Simulation summary

formula & symmetry & system & method & result \\
\hline
Ti$_{2}$TcPd & Fm$\bar{3}$m & - & PBE & net spin moment 0.0 μ_B/atom \\
NaGaGe & P4/nmm & no spin & r²SCAN & D$_{calc}$ 4.25 g/cm3; D(E$_{F}$) 0.176 per eV per atom \\